{"compound": "Al1 Au2 In1", "space_group": "P2_1/m, #11", "method": "r²SCAN", "average Bader volume per Au atom [Å^3]": 25.0, "average Bader volume per In atom [Å^3]": 18.5, "average Bader volume per Al atom [Å^3]": 7.5}
{"compound": "Mn1 Si1 Ta1", "space_group": "Amm2, #38", "method": "r²SCAN", "average Bader volume per Ta atom [Å^3]": 14.4, "average Bader volume per Mn atom [Å^3]": 11.7, "average Bader volume per Si atom [Å^3]": 15.9}
{"compound": "Zr2Co3", "space_group": "Immm", "method": "r²SCAN", "average Bader volume per Zr atom [Å^3]": 14.6, "average Bader volume per Co atom [Å^3]": 15.9}
{"compound": "Pt1 Sr2", "space_group": "Fm-3m, #225", "method": "r²SCAN", "average Bader volume per Sr atom [Å^3]": 23.5, "average Bader volume per Pt atom [Å^3]": 52.3}
{"compound": "Mn2Ga", "space_group": "Pnma", "method": "r²SCAN", "average Bader volume per Mn atom [Å^3]": 13.3, "average Bader volume per Ga atom [Å^3]": 16.6}
{"compound": "Bi2 Ca1 O10 P2", "space_group": "Fdd2, #43", "method": "r²SCAN", "average Bader volume per Ca atom [Å^3]": 12.9, "average Bader volume per Bi atom [Å^3]": 18.0, "average Bader volume per P atom [Å^3]": 2.8, "average Bader volume per O atom [Å^3]": 16.0}
{"compound": "(C8H12N2)(C2H2O4)", "space_group": "P-1", "method": "r2SCAN+rVV10", "average Bader volume per C atom [Å^3]": 7.9, "average Bader volume per H atom [Å^3]": 5.2, "average Bader volume per O atom [Å^3]": 17.8, "average Bader volume per N atom [Å^3]": 14.0}
{"compound": "Cs2 P1 S4", "space_group": "P2_1/m, #11", "method": "r2SCAN+rVV10", "average Bader volume per Cs atom [Å^3]": 38.5, "average Bader volume per P atom [Å^3]": 10.2, "average Bader volume per S atom [Å^3]": 34.1}
{"compound": "Mg4 Pt5 Zr1", "space_group": "P4/mmm, #123", "method": "r²SCAN", "average Bader volume per Mg atom [Å^3]": 5.1, "average Bader volume per Zr atom [Å^3]": 13.0, "average Bader volume per Pt atom [Å^3]": 25.3}
{"compound": "Ca6 O8 Pd1", "space_group": "Fm-3m, #225", "method": "r²SCAN", "average Bader volume per Ca atom [Å^3]": 11.8, "average Bader volume per Pd atom [Å^3]": 11.6, "average Bader volume per O atom [Å^3]": 15.8}
{"compound": "delta-gallium", "method": "r²SCAN", "average Bader volume per Ga atom [Å^3]": 18.2}
{"compound": "Al1 Fe1 Ir1 Ta1", "space_group": "F-43m, #216", "method": "r²SCAN", "average Bader volume per Ta atom [Å^3]": 12.9, "average Bader volume per Fe atom [Å^3]": 13.5, "average Bader volume per Ir atom [Å^3]": 24.8, "average Bader volume per Al atom [Å^3]": 5.9}